HSE06 run on Sc₃CuAg₂Se₆ (P3̄1m, no. 162) (remark: doubtful: it includes the strain energy of another functional's geometry) finished: alloy formation enthalpy from the P3̄m1 parent compounds ScCuSe₂ and ScAgSe₂ = 15.40 meV atom⁻¹
r2SCAN run on Sc₃Cu₂AgSe₆ (P3̄1m, no. 162) (remark: doubtful: the cell and its end members may not have kept one structure) finished: alloy formation enthalpy from the P3̄m1 parent compounds ScCuSe₂ and ScAgSe₂ = 18.55 meV atom⁻¹